Simulation summary

r2SCAN run on Sc3ZrRu2 (P4/mmm) finished: formation energy = -0.41 eV/atom
r2SCAN run on Ti7TaN8 (Fm-3m) (remark: metallic, and in good metals electrons carry most of the heat) finished: carrier thermal conductivity at room temperature according to the Wiedemann–Franz law = 35 W/(m·K), B/G ratio = 1.53, vl = 9.16 km/s, transverse sound velocity = 5.41 km/s, average sound speed v_avg = 6.00 km/s, characteristic Debye temperature Θ = 839 K, κL,min = 2.5 W/(m·K)
r2SCAN run on Y2Pd9In (P4/mmm) finished: principal EFG component Vzz at the Y site = 0.07 ×10²¹ V/m², yttrium electric field gradient (EFG) asymmetry parameter = 0.00, principal EFG component Vzz at the In site = -1.50 ×10²¹ V/m², indium electric field gradient (EFG) asymmetry parameter = 0.00, abs(CQ) for In = 28.0 MHz, In NQR frequency ν_NQR (highest line) = 4.67 MHz
r2SCAN+rVV10 shifted to the HSE06 gap run on CeNCl (R-3m) finished: computed blueshift of the absorption onset from the bandgap = 0.10 eV, direct optical absorption onset E_onset at 10 μm⁻¹ = 2.34 eV, α at 589 nm (direct transitions only) = 0.00 per μm, ideal solar cell efficiency η (thickness L = 0.5 μm, direct absorption) = 15.8 %
r2SCAN run on Ca2IrZn2 (Immm) finished: electron occupation of the 5d subshell per iridium atom = 8.7, Ir 5d-band center vs. EF (occupied states) = -2.01 eV, electron occupation of the 3d subshell per zinc atom = 10, Zn 3d-band center vs. EF (occupied states) = -7.30 eV
r2SCAN run on YAuSi (Pmmm) finished: Fermi-level density of states = 0.37 per eV per atom
r2SCAN run on LaRhCuSn2 (P4/nmm) finished: nearest-neighbour Rh–Sn distance = 2.59 Å, nearest-neighbour Cu–Sn distance = 2.64 Å, nearest-neighbour La–Cu distance = 3.43 Å
r2SCAN run on Ca5Sn3 (I4/mcm) finished: formation energy = -0.76 eV/atom